{"formula": "NbPtAl", "sg": "Pnma, #62", "xc": "r²SCAN", "bulk modulus [GPa]": 197}
{"formula": "NiRuSe₄", "sg": "P2₁/c, #14", "xc": "r²SCAN linear response, mean field", "Néel temperature in the mean-field approximation (linear response) [K]": 239}
{"formula": "Sc₂SbS", "sg": "R3̄m, #166", "xc": "GGA-PBE", "bulk modulus [GPa]": 79}
{"formula": "LiBaBi", "sg": "P4/nmm", "xc": "r²SCAN", "mass per unit volume [g/cc]": 5.96, "energy relative to competing phases [meV/atom]": -64, "cohesive energy per atom [eV/atom]": 3.00}
{"formula": "RbNiO₂", "sg": "C2/m, #12", "xc": "HSE", "calculated electronic band gap [eV]": 3.11}
{"formula": "LuScAs", "sg": "P4/nmm, #129", "xc": "GGA-PBE", "calculated electronic band gap [eV]": 0.00}
{"formula": "LaFeRhO₆", "sg": "P2₁/m, #11", "xc": "r²SCAN+U", "largest atom-resolved magnetic moment [Bohr magnetons]": 3.65, "volume magnetization μ_0M [T]": 0.00, "lowest energy among non-FM spin configurations, referenced to FM [meV per magnetic atom]": -6}
{"formula": "BaSeS", "sg": "P4/mbm, #127", "xc": "r²SCAN", "mass per unit volume [g/cc]": 4.62, "cohesive energy per atom [eV/atom]": 4.12}
{"formula": "MAB phase Mn₂AlB₂", "xc": "r²SCAN", "net magnetization [μB/atom]": 0.00}
{"formula": "SrAl2Ge2", "sg": "P-3m1", "xc": "r²SCAN", "mass per unit volume [g/cc]": 4.12, "energy relative to competing phases [meV/atom]": -121, "cohesive energy per atom [eV/atom]": 3.84, "N(E_F) [per eV per atom]": 0.05}
{"formula": "Cu2WO4", "sg": "Fd-3m", "xc": "GGA-PBE", "mass per unit volume [g/cc]": 1.10, "energy relative to competing phases [meV/atom]": 79, "cohesive energy per atom [eV/atom]": 5.32}
{"formula": "Cu₂Te₃", "sg": "Immm, #71", "xc": "r²SCAN+rVV10", "mean atomic volume [A^3/atom]": 26.1}
{"formula": "Cs₂LiYBr₆", "sg": "Fm3̄m, #225", "observed": "band gap 5.7 eV", "xc": "G0W0@r²SCAN", "lowest direct E_g^QP (G0W0 from r2SCAN) [eV]": 6.92, "offset of the smallest direct gap above the band gap in G0W0 starting from r2SCAN [eV]": 0.00}
{"formula": "K2Cu4Te3", "sg": "P-62m", "xc": "r²SCAN+rVV10", "formation energy per atom [eV/atom]": -0.37}
{"formula": "Li₂MnO₂", "sg": "I4/mmm, #139", "xc": "r²SCAN", "largest atom-resolved magnetic moment [Bohr magnetons]": 4.42, "volume magnetization μ_0M [T]": 0.00, "lowest energy among non-FM spin configurations, referenced to FM [meV per magnetic atom]": -76}
{"formula": "Fr₂PdBr₂Cl₂", "sg": "Cmce, #64", "xc": "r²SCAN+rVV10", "mass per unit volume [g/cc]": 5.31, "energy relative to competing phases [meV/atom]": -18}